reaction of aqueous [ScCl(H$_{2}$O)$_{7}$]2+ with Cl- to form [ScCl$_{2}$(H$_{2}$O)$_{5}$]+ and 2 H$_{2}$O by ωB97M-V/C-PCM//B3LYP-D4 with no outer waters (remark: the same calculation in ωB97M-V/SMD missed its lab check) → log K for binding at 25 °C 6.9
aqueous binding of C$_{2}$H$_{6}$O$_{7}$P$_{2}$²⁻ to [Ca(H$_{2}$O)$_{9}$]²⁺ yielding [Ca(C$_{2}$H$_{6}$O$_{7}$P$_{2}$)(H$_{2}$O)$_{5}$] + 4 H$_{2}$O, ligand, in any protonation state: 1-hydroxyethane-1,1-diphosphonate by PBE0-D3(BJ)/SMD//B3LYP-D4 with no outer waters (remark: the same calculation in ωB97M-V/SMD missed its lab check; the method's mean absolute error on like measurements is 8.8 log units) → log K for binding at 25 °C 16.6